Computed values

Cs8Ta6O19 (I4/m) by r²SCAN → electrons per atom (filled shells, Cs 5p) 5.9, band centre from the valence band top (filled shells, Cs 5p) -7.04 eV, electrons per atom (filled shells, Ta 5d) 2.4, band centre from the valence band top (filled shells, Ta 5d) -3.07 eV, electrons per atom (filled shells, O 2p) 5.0, band centre from the valence band top (filled shells, O 2p) -1.84 eV
LiAg2PS4 (I-42m) by r²SCAN shifted to the HSE06 gap → onset of direct absorption at 1 per μm 3.03 eV, calculated onset above band gap 0.27 eV, onset of direct absorption at 10 per μm 3.73 eV, direct absorption at 589 nm 0.00 per μm, efficiency of an ideal solar cell 0.5 μm thick by direct absorption 3.8 %
TaMn4Ni15 (P4/mmm) by r²SCAN → plasma frequency 3.13 eV, rms Fermi velocity 3.03 ×10⁵ m/s, resistivity times mean free path 18.8 ×10⁻¹⁶ Ω m², lowest plasma frequency 2.38 eV, highest plasma frequency 3.44 eV, resistivity times mean free path along best axis 15.6 ×10⁻¹⁶ Ω m²
Ba2Pt6GaAl (R-3m) by r²SCAN → states at the Fermi level per eV per atom of its element (Ba 5d) 0.11, states at the Fermi level per eV per atom of its element (Pt 5d) 0.15, states at the Fermi level per eV per atom of its element (Ga 4s) 0.004, states at the Fermi level per eV per atom of its element (Ga 4p) 0.17, states at the Fermi level per eV per atom of its element (Al 3p) 0.093
ZrTiTe3 (P21/m) by HSE06 → calculated band gap 0.0 eV
C14H11Cl3N4O2 (P-1) by r²SCAN+rVV10 → distance to the next valence band 0.00 eV
Rb2CuHgCl5 (Cmc21) by r²SCAN+rVV10 → calculated least direct gap with spin-orbit coupling 0.62 eV
BaSrNi (P21/m) by r²SCAN+rVV10 → energy of formation 0.1 eV per atom